Calculated properties

cubic yttrium oxide, Si-Si pair (SiY–SiY), charge +1, spin 1/2, on the Y site with 6 O at a mean 2.28 Å and the Y site with 6 O at a mean 2.28 Å, about C1 symmetry, nucleus: Si with 4 O at 1.66 to 1.69 Å, part of the defect, 3.78 Å from the atom with the most spin
functional: hybrid DFT (HSE06)
remark: this charge is never the stable one; the isotropic part lacks core polarization
²⁹Si isotropic hf coupling (A_xx + A_yy + A_zz)/3: -23.2 MHz
axial spin-dipolar term b of the ²⁹Si A-tensor (A∥ = a_iso + 2b): -0.75 MHz

gas-phase protolysis Ni(tmeda)Cl2 + HN(CH3)2 → Ni(N(CH3)2)(tmeda)Cl + HCl, tmeda: tetramethylethylenediamine
functional: collision-limit rate theory on ωB97M-V//ωB97X-D3(BJ)
remark: this method missed its lab check on rates; no saddle was found, and the real rate may be far lower
upper limit to log₁₀ k at 100 °C (high-pressure limit, k in cm³ molecule⁻¹ s⁻¹): -31.5
upper limit to log₁₀ k at 200 °C (high-pressure limit, k in cm³ molecule⁻¹ s⁻¹): -27.1
upper limit to log₁₀ k at 300 °C (high-pressure limit, k in cm³ molecule⁻¹ s⁻¹): -24.2
upper limit to log₁₀ k at 400 °C (high-pressure limit, k in cm³ molecule⁻¹ s⁻¹): -22.1